Calculated properties

- bare TaN(100) in the cubic structure following hydrogen adsorption, 15.6 × 10¹⁴ cm⁻² H added, 0.77 nm² cell: r2SCAN+rVV10 (remark: a rebuilt layer, which a real surface needn't reach; from a provisional projection; r2SCAN+rVV10's magnetism here may be an artefact; the slab may be too thin; the starting surface has a lower form) mean ICOHP per H–Ta bond, added H with 2 Ta neighbours -2.45 eV, mean H-Ta bond order (ICOBI) for added H bonded to 2 Ta 0.40